When an I substitutional on Te (I_{Te}) in Y4GeBi2Te (space group P2/m) (1 in 4) is calculated with optB88-vdW (remark: doubtful: it includes the strain energy of another functional's geometry), the energy of substitution is 0.66 eV.

We ran r2SCAN+rVV10 on a Fe substitutional on Mo (Fe_{Mo}) (next to 1 S, 2 Se and 3 Te) in Mo3S2SeTe3 (space group Cm) (1 in 15) and found that its energy of substitution is 2.32 eV.

When V substituting for Ti (site 2 of 2) in Ca3LaTi4O12 (space group Pm) (1 in 8) is calculated with HSE06 (remark: doubtful: it includes the strain energy of another functional's geometry), the energy of substitution is 0.56 eV.

When a Sn substitutional on Mg (Sn_{Mg}) in Rh3WMg2 (space group P4/mmm) (1 in 8) is calculated with PBEsol, the energy of substitution is -0.88 eV.

When a Br substitutional on Se (Br_{Se}) (site 1 of 2) in NiPd3Se6 (space group R3) (1 in 24) is calculated with PBEsol, the energy of substitution is 0.10 eV.

When an Y substitutional on Th (Y_{Th}) (8-fold site) in Pb3Th5 (space group P6_3/mcm) (1 in 20) is calculated with BEEF-vdW, the energy of substitution is -0.29 eV.

When a Sn substitutional on In (Sn_{In}) in InZnLa (space group P6_3mc) (1 in 8) is calculated with PBEsol, the energy of substitution is -0.48 eV.

When a Pb substitutional on Si (Pb_{Si}) in AlLa2Si (space group Pmc2_1) (1 in 8) is calculated with r2SCAN+SOC (remark: doubtful: it includes the strain energy of another functional's geometry), the energy of substitution is 0.20 eV.

When a Nb substitutional on W (Nb_{W}) in α-WC (1 in 18) is calculated with PET-OMat-S (machine-learned potential), the energy of substitution is -0.21 eV.

We ran PBEsol on Ti substituting for Mo in TaVMoRu (space group P4mm) (1 in 8) and found that its energy of substitution is 0.15 eV.

When an In substitutional on Au (In_{Au}) in Au2Y (space group I4/mmm) (1 in 18) is calculated with mBEEF (remark: doubtful: it includes the strain energy of another functional's geometry), the energy of substitution is 0.86 eV.

When a Ga substitutional on Si (Ga_{Si}) in Ti2CSi MAX phase (1 in 8) is calculated with r2SCAN, the energy of substitution is 0.04 eV.

When a Ru substitutional on Ag (Ru_{Ag}) in chalcopyrite AlAgSe2 (1 in 10) is calculated with PBEsol, the energy of substitution is 2.82 eV.

When a Ti substitutional on Zr (Ti_{Zr}) (site 1 of 2) in Al2ZnNiIr2Zr3 (space group Cm) (1 in 9) is calculated with HSE06, the energy of substitution is 0.45 eV.

When Mo substituting for V in VZn7 (space group Fm-3m) (1 in 4) is calculated with AM05 (remark: doubtful: it includes the strain energy of another functional's geometry), the energy of substitution is -0.12 eV.

We ran r2SCAN on an I substitutional on Te (I_{Te}) in InTe (space group Fm-3m) (1 in 16) (remark: doubtful) and found that its energy of substitution is 0.13 eV.

When a Pd substitutional on Ru (Pd_{Ru}) (next to 8 Al, 2 Co, 1 Ni and 3 Ru) in Al6Ni2CoRu3 (space group Amm2) (1 in 6) is calculated with vdW-DF3-opt2 (remark: doubtful: it includes the strain energy of another functional's geometry), the energy of substitution is -0.45 eV.

When Zn substituting for Ti in C15 TiCo2 (space group Fd-3m) (1 in 8) is calculated with PBEsol, the energy of substitution is 1.00 eV.

We ran PBEsol on a Si substitutional on As (Si_{As}) in MgNaAsO4 (space group I-4) (1 in 5) and found that its energy of substitution is -2.06 eV.

We ran r2SCAN+D3(BJ) on Zn substituting for Ga (site 1 of 5) in InGa5PSb5 (space group P3m1) (1 in 20) (remark: doubtful: it includes the strain energy of another functional's geometry) and found that its energy of substitution is 0.34 eV.

When a Cu substitutional on Cd (Cu_{Cd}) in MnCd2SbO6 (space group C2/m) (1 in 8) is calculated with PBEsol (remark: not the ground state), the energy of substitution is 2.00 eV.

When a Rh substitutional on Ta (Rh_{Ta}) in double perovskite TaAlSr2O6 (space group Fm-3m) (1 in 4) is calculated with HSE06 (remark: doubtful: it includes the strain energy of another functional's geometry), the energy of substitution is 9.81 eV.

We ran r2SCAN+SOC on a Hf substitutional on Y (Hf_{Y}) in ScY2Te2 (space group P4/mbm) (1 in 12) and found that its energy of substitution is 1.73 eV.

We ran r2SCAN on a Bi substitutional on Mg (Bi_{Mg}) in orthorhombic MgGeN2 (1 in 8) and found that its energy of substitution is 6.45 eV.